Task: estimate the DFT (PBEsol) result for a neutral Hg antisite on the Cd site in ordered Cd<sub>0.25</sub>Hg<sub>0.75</sub>S<sub>0.5</sub>Te<sub>0.5</sub> (Amm2) (32-atom cell, from the pure elements).
Answer: formation enthalpy 0.6 eV

Q: What does DFT (PBEsol) give for the (110) surface of Rb2NaCrF6 (Fm-3m) (5.9 Å film)?
A: The largest atomic spin magnetic moment is 2.446 μB.

Task: estimate the DFT (r2SCAN) result for an Au atom occupying a Ni lattice site in NiO (Fm-3m) (6.25% Au) (remark: not the ground state).
Answer: calculated occupied-unoccupied gap 0.000 eV

Q: What does r2SCAN-L give for AgPSe (Pnma) (remark: doubtful: it includes the strain energy of another functional's geometry)?
A: The formation energy from the elements is -0.1 eV atom⁻¹.

Q: What does hybrid DFT (HSE06) give for AlY<sub>3</sub>O (R-3m)?
A: The volume per atom is 21 Å³ per atom.

Task: estimate the hybrid DFT (HSE06) result for a neutral vacancy on the Ga sublattice in Ga<sub>3</sub>Rh<sub>2</sub>RuSc<sub>3</sub> (P-62m) (27-atom cell, from the pure elements) (remark: doubtful: it includes the strain energy of another functional's geometry).
Answer: formation enthalpy 2.5 eV

Q: What does TASK give for the (110) surface of MgMnRhPt (F-43m) (4.3 Å film)?
A: The work function Φ is 3.9 eV.

Task: estimate the hybrid DFT (HSE06) result for a W atom occupying a Zn lattice site in zinc-blende ZnS (F-43m) (1 in 16) (remark: doubtful: it includes the strain energy of another functional's geometry).
Answer: ΔE<sub>sub</sub> 4.8 eV

Q: What does r2SCAN+rVV10 give for an In<sub>2</sub>AgSc<sub>3</sub>(10-10) slab (P-3m1) (8.5 Å film)?
A: The work function Φ is 3.7 eV.

Q: What does DFT (PBEsol) give for inverse perovskite PbBa<sub>3</sub>O?
A: The K<sub>0</sub> is 40 GPa.

Q: What does DFT (r2SCAN) give for an AlAu<sub>3</sub>Mn<sub>2</sub>(110) slab (P4mm) (9.5 Å film)?
A: The surface energy is 0.9 J/m^2.

Task: estimate the DFT (PBEsol) result for a chalcopyrite BeGeAs<sub>2</sub>(110) slab (3.8 Å film).
Answer: ionization potential 5.3 eV